{"compound": "orthorhombic TaWN2", "space_group": "#36", "system": "(110) slab, 8.1 Å thick film", "method": "HSE06", "remark": "doubtful: it includes the strain energy of another functional's geometry", "surface energy [J/m2]": 2.31}
{"compound": "hexagonal Cu3Sn", "space_group": "#194", "method": "HSEsol", "density of states within about 0.4 eV of the Fermi level [states/eV per atom]": 0.205}
{"compound": "BaSrSH2", "space_group": "C2/m", "method": "r2SCAN-L", "volume [Å³/atom]": 23.1}
{"compound": "full-Heusler Sr2AuBi", "system": "(110) slab, 13.9 Å thick film", "method": "r2SCAN+SOC", "remark": "doubtful: it includes the strain energy of another functional's geometry", "surface energy [J/m2]": 0.54}
{"compound": "SrMgCuF8", "space_group": "Cm", "method": "HSE06", "largest spin moment on one atom [μB]": 0.933, "median energy of the optical transitions [eV]": 3.122}
{"compound": "cubic MgRhCuSn", "space_group": "#216", "system": "(110) slab, 8.9 Å thick film", "method": "HSE06", "remark": "doubtful: it includes the strain energy of another functional's geometry", "surface energy [J/m2]": 0.98}
{"compound": "Bi3TaO7", "space_group": "C2221", "system": "Ti substituting for Ta, 1 in 4", "method": "HSE06", "theoretical widest gap near the Fermi level [eV]": 3.107, "theoretical gap between filled and empty levels [eV]": 0.000}
{"compound": "orthorhombic Ir2RhAl8", "space_group": "#71", "method": "PET-OMat-S (machine-learned potential)", "volume [Å³/atom]": 15.2}
{"compound": "cubic ZrRuIrAl", "space_group": "#216", "method": "PET-OMat-S+D3(BJ) (machine-learned potential)", "lowest optical phonon at the zone centre (negative if imaginary) [cm⁻¹]": 192.6}
{"compound": "tetragonal NbNi2Si2", "space_group": "#139", "system": "Al-on-Ni substitution (AlNi), substitution level 1/10", "method": "r²SCAN", "density of states within about 0.4 eV of the Fermi level [states/eV per atom]": 0.397}
{"compound": "tetragonal WOI3", "space_group": "#136", "system": "neutral interstitial Cu (Cu_i), calculated in a cell of 40 atoms", "method": "rVV10", "remark": "doubtful: the cells may be in different spin or electronic states, so their differences needn't come from the stated change", "density of states within about 0.4 eV of the Fermi level [states/eV per atom]": 0.414}
{"compound": "Li2RaSiS4", "space_group": "I-42m", "system": "(100) surface, 16.5 Å film", "method": "N12", "remark": "doubtful: it includes the strain energy of another functional's geometry", "surface energy [J/m2]": 0.40}
{"compound": "ScPdP", "space_group": "Pnma", "system": "neutral Pd-on-Sc antisite, 24-atom cell", "method": "GGA-PBEsol", "theoretical gap between filled and empty levels [eV]": 0.000}
{"compound": "Ba4SbTe2Cl", "space_group": "I4/mmm", "system": "(100) surface, 3.4 Å film", "method": "MACE-MPA-0 (machine-learned potential)", "surface energy [J/m2]": 0.31}
{"compound": "cubic Cr3Co", "space_group": "#223", "method": "r²SCAN", "magnetic moment [μB/atom]": 0.66}
{"compound": "tetragonal TiIr2Cu", "space_group": "#123", "system": "Ni-on-Cu substitution (NiCu), substitution level 1/8", "method": "HISS", "density of states within about 0.4 eV of the Fermi level [states/eV per atom]": 0.577}
{"compound": "rhombohedral KTaO3 (potassium tantalum oxide)", "space_group": "#148", "system": "(10-11) slab, 13.6 Å thick film", "method": "optB86b-vdW", "remark": "doubtful: it includes the strain energy of another functional's geometry", "surface energy [J/m2]": 0.70}
{"compound": "rhombohedral Sc2GeS", "space_group": "#166", "method": "GGA-PBEsol", "theoretical band gap [eV]": 0.00}
{"compound": "SrNiGe3", "space_group": "I4mm", "system": "Co substituting for Ni, 1 in 5", "method": "GGA-PBEsol", "substitution energy [eV]": 0.25}
{"compound": "trigonal MgBe2P2", "space_group": "#164", "system": "(10-11) slab, 14.0 Å thick film", "method": "LDA", "electron affinity [eV]": 3.41}
{"compound": "orthorhombic GaAl5P3As3", "space_group": "#25", "system": "neutral P on the Al site (PAl) (site 5 of 5), calculated in a cell of 24 atoms", "method": "HSE06", "theoretical widest gap near the Fermi level [eV]": 0.809, "theoretical gap between filled and empty levels [eV]": 0.000}
{"compound": "tetragonal Ta3Ru2Al", "space_group": "#123", "method": "HSE06", "density of states within about 0.2 eV of the Fermi level [states/eV per atom]": 0.420}
{"compound": "tetragonal KNaHgTe2", "space_group": "#119", "system": "neutral Te on the Hg site (TeHg), 25-atom host supercell, chemical potentials taken from the elemental phases", "method": "GGA-PBEsol", "formation energy [eV]": 0.95}
{"compound": "tetragonal WO3 (tungstic oxide)", "space_group": "#129", "method": "GGA-PBEsol", "remark": "doubtful", "hole mass (harmonic mean over directions) [m_e]": 1.649}
{"compound": "Pb4O2SBr2", "space_group": "C2/m", "method": "r²SCAN", "volume [Å³/atom]": 26.1}
{"compound": "β-uranium disilicide", "system": "(11-20) slab, 8.0 Å thick film", "measured": "USi2 (phase not stated): work function = 3 eV (thermionic emission)", "method": "r²SCAN", "remark": "doubtful", "work function [eV]": 3.76}
{"compound": "monoclinic BaHBr2", "space_group": "#6", "method": "vdW-DF2", "remark": "doubtful", "hole mass (harmonic mean over directions) [m_e]": 2.874}
{"compound": "Hf3Ta2Ga3", "space_group": "P63/mcm", "system": "Si substituting for Ga, 1 in 12", "method": "AM05", "remark": "doubtful: it includes the strain energy of another functional's geometry", "substitution energy [eV]": -1.14}
{"compound": "monoclinic Sc6BiSe3", "space_group": "#11", "system": "(010) slab, 7.7 Å thick film", "method": "r²SCAN", "surface energy [J/m2]": 1.00}
{"compound": "RbNaTlBi", "system": "(11-20) film, about 11 Å thick (on the ordered crystal's own axes)", "method": "LDA", "ionization potential [eV]": 3.19}
{"compound": "monoclinic PbGe4SeSTe3", "space_group": "#8", "method": "GGA-PBEsol", "formation energy [eV/atom]": -0.20}
{"compound": "SiO2", "space_group": "P1", "system": "Nb substituting for Si (site 2 of 4), 12.5% Nb", "method": "DD-RSH-CAM", "remark": "doubtful: differences from other cells or methods may come from unequal k-meshes, smearings or other settings", "largest spin moment on one atom [μB]": 0.514}